the transition state of the gas-phase ligand exchange Sb(N(CH3)2)3 + Zn(C2H5)2 → Sb(N(CH3)2)2(C2H5) + Zn(N(CH3)2)(C2H5), singlet path
functional: ωB97X-D3(BJ)
distance between the Zn and N atoms of the bond being made: 1.97 angstrom
MBO(Zn···N) for the bond being formed: 0.53